{"compound": "Mn-Al compound Mn3Al2", "space_group": "R3, No. 146", "method": "r²SCAN", "shear modulus G [GPa]": 65, "E-modulus [GPa]": 154}
{"compound": "Cu2Ge2Te3", "space_group": "P-1, No. 2", "method": "r²SCAN+rVV10", "calculated band gap Eg [eV]": 0.0}
{"compound": "O'3-sodium nickel oxide", "method": "a test of r²SCAN's magnetic order (no splitting calculated)", "HSE06-calculated average altermagnetic (AM) splitting of opposite-spin bands [eV]": 0.000}
{"compound": "Ga4Bi3As (gallium bismuth arsenide)", "space_group": "P-43m, No. 215", "method": "r²SCAN+rVV10", "magnetic moment per atom [μB/atom]": 0.0}
{"compound": "LiAgSn2F10·2H2O", "space_group": "P1, No. 1", "method": "r²SCAN", "volume [Å³ per atom]": 12}
{"compound": "FeAlBO4", "space_group": "Pnma, No. 62", "method": "r²SCAN+U", "mass density [g/cm³]": 4.15, "energy above the convex hull of competing phases [meV atom⁻¹]": -10}
{"compound": "Mg2TaO4 (magnesium tantalum oxide)", "space_group": "P1, No. 1", "system": "spin-restricted", "method": "r²SCAN", "formation energy per atom [eV atom⁻¹]": -2.9}
{"compound": "SnMoO3 (tin molybdenum oxide)", "space_group": "R3m, No. 160", "method": "r²SCAN+rVV10", "volume [Å³ per atom]": 14}
{"compound": "Ca2RhSi (calcium rhodium silicide)", "space_group": "Pmc2_1, No. 26", "method": "PET-MAD, harmonic, on a structure that the potential relaxed and DFT didn't", "frequency of the softest zone-centre optic mode with a machine-learning interatomic potential (negative when imaginary) [cm-1]": 71, "ω_max(Γ) (MLIP, no LO-TO splitting) [cm-1]": 372, "lowest cell-doubling zone-boundary phonon frequency (MLIP, imaginary modes shown as negative) [cm-1]": 35, "wavenumber of the largest imaginary mode from a machine-learned force field (written as negative, 0 if absent) [cm-1]": 0, "MLIP maximum phonon frequency [cm-1]": 386, "mean phonon frequency ⟨ω⟩ (MLIP) [cm-1]": 165}
{"compound": "YFeC2 (yttrium iron carbide)", "space_group": "Amm2, No. 38", "method": "r²SCAN", "shear modulus G [GPa]": 94, "E-modulus [GPa]": 234}
{"compound": "Ta2OsSi (tantalum osmium silicide)", "space_group": "P4_2/n, No. 86", "system": "(130) surface plane", "method": "r²SCAN", "surface formation energy [J/m^2]": 2.6}
{"compound": "Be2SiON2", "space_group": "Cmc2_1, No. 36", "method": "derived from r²SCAN and from AFQMC on cohesion (with the RPA's size correction)", "volume-normalised AFQMC cohesive energy [eV/Å³]": 0.761}
{"compound": "Sc-Fe-Co-Ru compound Sc2Fe2CoRu", "space_group": "C2/m, No. 12", "method": "r²SCAN", "largest local moment [Bohr magnetons]": 2.79, "saturation magnetisation μ_0M_s [T]": 0.81, "Fermi-level spin polarization magnitude [%]": 22, "E(lowest non-FM order) − E(FM) [meV per magnetic atom]": 108}
{"compound": "FeTiN (iron titanium nitride)", "space_group": "P4/nmm, No. 129", "method": "r²SCAN", "bulk modulus [GPa]": 220}
{"compound": "NiHf2N3 (nickel hafnium nitride)", "space_group": "C2/m, No. 12", "method": "r²SCAN", "formation energy per atom [eV atom⁻¹]": -1.4}
{"compound": "Pd2MnGa", "space_group": "I4/mmm", "method": "LDA", "spin-spiral wavenumber q (generalised Bloch theorem) [° per nm]": 130}